Computed values

Q: What does r²SCAN molecular dynamics give for the recoil ejection of F from the surface of Si$_{0.5}$Ge$_{0.5}$(100) (2×1), H-capped on every dimer atom, with 4.9 nm⁻² of the H exchanged for F (kick along the outward normal to the F atom, which has 1 F-Si bond to the surface and is outermost, 1.22 nm² cell at 0 K) (remark: not checked against measurements; may be off, as the trajectory didn't conserve energy well)?
A: The E$_{th}$ for ejection of F as F$_3$Si is 5.10 eV.

Task: estimate the r²SCAN molecular dynamics result for the recoil ejection of GaCl from the surface of a-InGaZnO$_4$ dosed with 6.0 HCl per nm², starting from the bare surface (kick along the outward normal to the group GaCl as a whole with ligands that it shared with its neighbours, which has 4 Ga-O and 1 Cl-Zn bonds to the surface and whose Ga lies 3.52 Å below the highest atom, 1.16 nm² cell at 0 K) (remark: not checked against measurements; may be off, as the trajectory didn't conserve energy well; it passes close to another atom; a learned potential made the glass; the threshold for a recoil of one of its atoms alone could be quite different).
Answer: E$_{th}$ for ejection of Ga as GaCl$_2$(OH) 13.9 eV

Task: estimate the r²SCAN molecular dynamics result for the recoil ejection of Si(CH3) from the surface of a-SiO$_2$ surface with 4.1 Si-CH$_3$ moieties per nm² (kick along the outward normal to the group Si(CH3) as a whole, which has 3 Si-O bonds to the surface and whose Si lies 2.25 Å below the highest atom, 1.45 nm² cell at 0 K) (remark: not checked against measurements; a weaker kick already tears the group apart; a learned potential made the glass; the threshold for a recoil of one of its atoms alone could be quite different).
Answer: E$_{th}$ for ejection of Si as SiO 29.8 eV

Task: estimate the r²SCAN molecular dynamics result for the recoil ejection of Cu from the surface of initially clean Cu(111) with 6.1 F atoms added per nm² (kick along the outward normal to the Cu atom, which has 9 Cu-Cu and 1 Cu-F bonds to the surface and lies 1.44 Å below the highest atom, 0.66 nm² cell at 0 K) (remark: this method missed its lab check on differences between elements' cohesive energies; may be off, as the trajectory didn't conserve energy well; it probably has to squeeze past another atom).
Answer: min. recoil energy required for ejection 5.59 eV and recoil threshold energy normalised by the frozen-atom removal energy 1.24

Q: What does r²SCAN molecular dynamics give for the recoil ejection of C from the surface of single free layer of graphene (kick 25° from the outward normal at a random open azimuth to the C atom, which has 3 C-C bonds to the surface and is outermost, 3.91 nm² cell at 0 K) (remark: this method missed its lab check on differences between elements' cohesive energies)?
A: The min. recoil energy required for ejection is 21.0 eV and the recoil threshold energy normalised by the frozen-atom removal energy is 1.37.

Task: estimate the r²SCAN molecular dynamics result for the recoil ejection of GeHCl2 from the surface of (100) germanium substrate, originally bare with buckled dimers in a p(2×2) pattern, that has taken up 6.3 × 10¹⁴ HCl/cm² (kick along the outward normal to the group GeHCl2 as a whole, which has 1 Ge-Ge bond to the surface and whose Ge lies 1.80 Å below the highest atom, 1.28 nm² cell at 0 K) (remark: this method missed its lab check on differences between elements' cohesive energies; the threshold for a recoil of one of its atoms alone could be quite different).
Answer: min. recoil energy required for ejection 3.06 eV and recoil threshold energy normalised by the frozen-atom removal energy 1.33

Task: estimate the r²SCAN molecular dynamics result for the recoil ejection of Ti from the surface of bare C54-TiSi2(001) (kick along the outward normal to the Ti atom, which has 2 Ti-Ti and 8 Ti-Si bonds to the surface and lies 0.07 Å below the highest atom, 1.57 nm² cell at 0 K) (remark: not checked against measurements; the free atom's calculated spin isn't the real one's).
Answer: min. recoil energy required for ejection 6.94 eV and recoil threshold energy normalised by the frozen-atom removal energy 1.06

Task: estimate the r²SCAN molecular dynamics result for the recoil ejection of F from the surface of H-covered Si(111) (one H on each first-layer Si) after incorporating 3.5 HF units per nm² of surface (kick along the outward normal to the F atom, which has 1 F-Si bond to the surface and lies 0.28 Å below the highest atom, 1.15 nm² cell at 0 K) (remark: this method missed its lab check on differences between elements' cohesive energies; may be off, as the trajectory didn't conserve energy well).
Answer: E$_{th}$ for ejection of F as F$_3$Si 4.54 eV